With LDA, we obtain for Fe2Co3 (space group I4/mmm) a net magnetization of 2.02 μB/atom.
With HSE06, we obtain for FeRbSe$_{2}$ (space group C2/c) (ε$_{biax}$ = +0.8% in the (010) plane) a net magnetization of 0.00 μB/atom.
Calculations on RuCaSr$_{2}$O$_{6}$ (space group I4/m) with PBEsol+SOC yield a net magnetization of 0.19 μB/atom.
With WC, we obtain for Ni$_{4}$PdCo (space group Cmmm) (ε$_{biax}$ = +2.25% in the (001) plane) a net magnetization of 0.79 μB/atom.
Calculations on Zr3Ir6FeCo2 (space group C2/m) with LDA+SOC (remark: not the ground state) yield a net magnetization of 0.16 μB/atom.
With HSE06, we obtain for MnLaGe (space group P4/nmm) a net magnetization of 1.31 μB/atom.
Calculations on AgCo$_{2}$Ru (space group P3m1) with r2SCAN yield a net magnetization of 0.85 μB/atom.
With r2SCAN+rVV10, we obtain for CrNi5 (space group Cmmm) (on the lattice of WNi5) a net magnetization of 0.89 μB/atom.